Measurements on MgGeO3 (phase not stated) find a refractive index of 1.755 (at 589 nm, middle principal value).
Q: What does G0W0+BSE give for clinopyroxene MgGeO₃?
A: The refractive index at 589 nm with excitons is 1.756.

Q: What does rVV10 give for Ga₂Al₃N₃P₂ (R3m, #160) (at 2.5 GPa)?
A: The density of states within about 0.2 eV of the Fermi level is 0.078 states/eV per atom.